Calculated properties

| formula | space group | case | functional | density of states within about 0.2 eV of the Fermi energy [states/eV per atom] | spin polarisation in the vicinity of the Fermi level [%] | maximum atom-resolved spin moment [μ_B] | E(ε) − E(0) [meV per atom] | uniaxial stress σ (positive in tension) [GPa] |
|---|---|---|---|---|---|---|---|---|
| FeCo₇ | #123 | -1% axial strain in the [100] direction | DFT (PBEsol) | 1.113 | -64.20 | 2.531 | 0.555 | -1.550 |